The band of the Si-Si stretch of SiH bonded to two Cl and Si (mixed with the motion of the slab's own bonds; symmetric Si-Cl stretch of Cl bonded to Si; one mode per cell) at the reacting site after the step SiH2Cl2(g) → SiHCl2* + H* (at two neighbouring top atoms (bare Si and bare Si)) on otherwise H-saturated Si(111) surface (in-plane cell area of 1.2 nm²) was studied in GGA-PBEsol (remark: not checked against measurements; the product may have lower forms; less sure, as it couples to atoms that were held), where its IR intensity per cell with the field normal to the surface equals 2.0 km/mol.